First-principles data

crystal & space group & case & theory & remark & result \\
\hline
WMoGeSi₃ & Cm, No. 8 & Ga dopant on a Ge site (Ga_Ge), Ga doping level: 16.7% & revTPSS & - & electronic density of states near the Fermi level (within about 0.4 eV) 0.193 states/eV per atom \\
TaMoS₂Se₂ & P6̄m2, No. 187 & Cl dopant on a S site (Cl_S), (0001) biaxial strain ε∥ = -3% (ordered-cell indexing), 1 of 8 sublattice sites & rev-vdW-DF2 & - & electronic density of states near the Fermi level (within about 0.4 eV) 0.621 states/eV per atom \\
TaWMoS₆ & - & 2D form & DFT (PBEsol) & - & electronic density of states near the Fermi level (within about 0.4 eV) 0.308 states/eV per atom \\
Sn₂Si₄C₃Ge₃ & Cm, No. 8 & - & PBEsol+D3(BJ) & - & electronic density of states near the Fermi level (within about 0.4 eV) 0.144 states/eV per atom \\
Ti₂AlC MAX phase & - & - & PW91 & - & electronic density of states near the Fermi level (within about 0.4 eV) 0.387 states/eV per atom \\
NaTi₂O₄ & Fd3̄m, No. 227 & - & DFT (PBE) & - & electronic density of states near the Fermi level (within about 0.4 eV) 0.350 states/eV per atom \\
WTaS4 & P-6m2 & neutral Ta-on-W antisite, 24-atom cell & PBE+D3(BJ) & - & electronic density of states near the Fermi level (within about 0.4 eV) 0.436 states/eV per atom \\
ZnCdO₂ & P4/mmm, No. 123 & - & DFT (PBEsol) & - & electronic density of states near the Fermi level (within about 0.4 eV) 0.042 states/eV per atom; energy relative to the composition-weighted average of CdO and ZnO in their Fm3̄m forms 104.9 meV atom⁻¹ \\
NbWSe₄ & P3̄m1, No. 164 & - & rev-vdW-DF2 & - & electronic density of states near the Fermi level (within about 0.4 eV) 0.413 states/eV per atom \\
TaW2N3 & P-6m2 & - & DFT (PBE) & - & electronic density of states near the Fermi level (within about 0.4 eV) 0.462 states/eV per atom \\
AuAlTe2 & R3m & Hg substituting for Al, 1 in 7 & DFT (PBEsol) & - & electronic density of states near the Fermi level (within about 0.4 eV) 0.181 states/eV per atom \\
TiSeS & P3̄m1, No. 164 & neutral S vacancy (V_S), 24-atom supercell & optB88-vdW & doubtful & electronic density of states near the Fermi level (within about 0.4 eV) 0.485 states/eV per atom \\